Simulation summary

- BaCdMgTeO₆ (F4̄3m, no. 216): PBE+D3(BJ) computed Eg 0.15 eV
- Bi₃TiTe₆, two-dimensional crystal: GGA-PBEsol net spin moment 0.10 μB/atom
- VSe (Fm3̄m, no. 225): GGA-PBEsol (remark: not the ground state) elastic stiffness coefficient c12 27.22 GPa, elastic stiffness coefficient c44 1.27 GPa, largest local magnetic moment (spin contribution) 2.429 Bohr magnetons, VRH Poisson's ratio 0.399
- HoMn₄In₄Sn₂ (I4̄2m, no. 121): GGA-PBE (remark: 4f levels left out) computed k-mesh bandgap (can be wider than the actual bandgap, values under 0.1 eV given as 0) 0.00 eV